Simulation summary

* intermetallic UPd2Pb2 [I4/mmm]: LDA formation energy 0.2 eV/atom